| Compound | Space group | Case | Method | Size of cubic forces relative to harmonic forces in per cent for classical thermal motion | Percentage contribution of four-phonon processes to the scattering of heat-carrying phonons | Coherences' conductivity κC as a percentage of total lattice thermal conductivity |
|---|---|---|---|---|---|---|
| Sc2Se4Zn spinel | - | absolute temperature 300 K | r2SCAN | 20 | 7 | 4 |
| Ca6O8Sn | Fm-3m, no. 225 | absolute temperature 300 K | r2SCAN | 17 | 4 | 4 |
| O9Pt3Sr2 | I23, no. 197 | absolute temperature 300 K | r2SCAN | 13 | 6 | 5 |
| Al4CaTe7 | Pmn21, no. 31 | absolute temperature 300 K | r²SCAN+rVV10 | 19 | 8 | 7 |
| CuIn3P2Te2 | P-4m2 | at 600 K | r²SCAN+rVV10 | 27 | 29 | 2 |
| AgGaS4Sn | I-4, no. 82 | absolute temperature 600 K | r²SCAN+rVV10 | 27 | 33 | 10 |
| Sc2GeBr2 | R-3m | at 300 K | r²SCAN+rVV10 | 19 | 6 | 2 |
| DyTaO4 | C2/c | at 300 K | r2SCAN | 14 | 5 | 7 |
| B4CuEr2O10 | P21/c, no. 14 | absolute temperature 600 K | r2SCAN | 16 | 8 | 23 |
| Cu3STe3V | R3m, no. 160 | absolute temperature 600 K | r2SCAN | 27 | 18 | 2 |
| O6PdTeTi | P-31c, no. 163 | absolute temperature 300 K | r2SCAN | 14 | 4 | 4 |
| AsKSn | P63mc, no. 186 | absolute temperature 300 K | r²SCAN+rVV10 | 20 | 12 | 2 |
| Cu3MnS2Se2 | Cmm2, no. 35 | absolute temperature 300 K | r2SCAN | 24 | 16 | 1 |
| Ca2PbO4 (dicalcium lead tetraoxide) | Pbam, no. 55 | absolute temperature 300 K | r2SCAN | 18 | 7 | 5 |
| EuHBr (europium hydride bromide) | P4/nmm, no. 129 | absolute temperature 300 K | r2SCAN | 20 | 18 | 3 |
| BaCa4Se5 | C2/m, no. 12 | absolute temperature 300 K | r²SCAN+rVV10 | 18 | 8 | 4 |
| O4SnZr | C2/c, no. 15 | absolute temperature 600 K | r2SCAN | 19 | 10 | 22 |
| La4N2Te2Se | C2/m | at 300 K | r²SCAN+rVV10 | 15 | 7 | 4 |
| Ba2F2S3V | Pnma, no. 62 | absolute temperature 300 K | r2SCAN | 20 | 6 | 8 |
| N7NaP4 | C2/c, no. 15 | absolute temperature 300 K | r2SCAN | 11 | 9 | 3 |
| Ge3O4 | Pbam, no. 55 | absolute temperature 600 K | r2SCAN | 21 | 8 | 10 |
| CrB-type niobium monoboride | Cmcm, no. 63 | absolute temperature 300 K | r2SCAN | 10 | 10 | 0.00 |
| HfZrO4 (hafnium zirconate) | Cmmm, no. 65 | absolute temperature 300 K | r2SCAN | 14 | 6 | 1 |
| MgV2O2F6 | P1 | at 600 K | r²SCAN+U | 26 | 22 | 32 |